First-principles data

Calculations on a nearest-neighbor Al_Si–N_Si pair in diamond cubic elemental silicon (charge -1, spin 1/2, about Cs symmetry, nucleus: Si with 3 Si at 2.33 Å, with the most spin) with PBEsol on HSE06 geometries (remark: the isotropic part lacks core polarization) yield a Si-29 contact hyperfine constant of -175 MHz and a b(²⁹Si) (A∥ = a + 2b) of -44.2 MHz.
With PBEsol on HSE06 geometries, we obtain for N on C's site next to interstitial N in 4H-SiC (P63mc) (4H polytype, charge +1, spin 1/2, on the quasi-cubic site of C, about Cs symmetry, nucleus: Si with 4 C at 1.80 to 1.88 Å, 1.8 Å from the atom with the most spin, mean of 2 alike) (remark: the isotropic part lacks core polarization) a Si-29 contact hyperfine constant of 25.3 MHz and a b(²⁹Si) (A∥ = a + 2b) of 0.59 MHz.